Simulation summary

A Sn-on-Ti substitution (Sn_Ti) in anatase (TiO₂) was studied in r²SCAN, where its shortest Sn–O separation, defect charge +2 equals 1.97 Å, its Δr(Sn) from the lattice site, q = +2 equals 0.07 Å, its shortest Sn–O separation, defect charge +1 equals 2.01 Å, its Δr(Sn) from the lattice site, q = +1 equals 0.03 Å, its shortest Sn–O separation, defect charge 0 equals 2.00 Å and its Δr(Sn) from the lattice site, q = 0 equals 0.00 Å.
Within HSE, Sn on Y's site in YAG (Y3Al5O12) [Ia-3d] is found to have a shortest Sn–O separation, defect charge +1 of 2.15 Å and a Δr(Sn) from the lattice site, q = +1 of 0.00 Å.